Computed values

crystal, space group, case, measured, theory, remark, result
BaNbP2O8, C2/m, -, -, MACE-MPA-0 (machine-learned potential), without LO-TO splitting, highest phonon wavenumber at q = 0 (without LO–TO splitting) 1103 cm^-1
ZrMoNiSi₃, No. 38, on the lattice of ZrHfNiSi3, -, r²SCAN, without LO-TO splitting, highest phonon wavenumber at q = 0 (without LO–TO splitting) 374 cm^-1
3R-CuAlO₂, -, -, -, HSE, -, calculated E_gap 3.49 eV
zinc-blende ZnO, -, -, band gap = 3.27 eV (zinc blende), PBEsol0, -, "calculated direct gap Eg,dir 3.069 eV"
BaLaTe₂, No. 123, -, -, GGA-PBEsol, -, C13 8.18 GPa; C33 120.5 GPa; C44 12.50 GPa; ν (Hill average) 0.283; longitudinal wave speed cL in a polycrystal 3.547 km/s; S-wave velocity of the polycrystalline material 1.950 km/s
Cu2HgSiSe4, I-42m, -4.5% biaxial strain in the (001) plane, -, HISS+SOC, -, "calculated direct gap Eg,dir 1.760 eV; total energy per atom referenced to zero strain 26.08 meV atom⁻¹; average in-plane stress (tensile positive) -4.301 GPa"
TiPtAu, No. 107, -, -, HSE, -, calculated E_gap 0.00 eV
La2Ni2Al, Immm, -, -, HSE, -, frequency of the lowest Γ-point optical mode (negative values denote imaginary frequencies) 89.63 cm^-1
Nb3W2Mo2, R-3m, -, -, PET-OMAD-S (machine-learned potential), -, formation energy from the elements -0.07 eV/atom
rock-salt BaSe, -, -, -, PET-OMAD-S (machine-learned potential), -, polycrystalline shear modulus in the Voigt-Reuss-Hill approximation 20.59 GPa; VRH Young's modulus 52.54 GPa; C11 89.51 GPa; C12 13.88 GPa; C44 13.37 GPa; ν (Hill average) 0.276
Na₂Li₂PtO₄, No. 12, -, -, r²SCAN, -, total (electronic + ionic) dielectric constant 7.6
Cd₂Zn₃S₅, No. 160, -, -, Stillinger-Weber (force field), -, mean atomic volume 21.7 A^3/atom